| Crystal | Space group | Case | Theory | Remark | Net spin on the atom (in its Voronoi cell) [electrons] |
|---|---|---|---|---|---|
| ferroelectric orthorhombic hafnium dioxide | - | nearest-neighbor Ti_Hf–Zr_Hf pair, charge -1, spin 1/2, about C1 symmetry, nucleus: Hf with 7 O at 2.05 to 2.29 Å, 3.37 Å from the atom with the most spin | DD-PBE0 on HSE06 geometries | the electron may be partly the host's own | 0.002 |
| hexagonal La2O3 | P-3m1 | Si on La's site next to interstitial O, charge +2, spin 1/2, about Cs symmetry, nucleus: La with 7 O at 2.34 to 2.77 Å, 4.77 Å from the atom with the most spin | PBEsol on HSE06 geometries | - | 0.002 |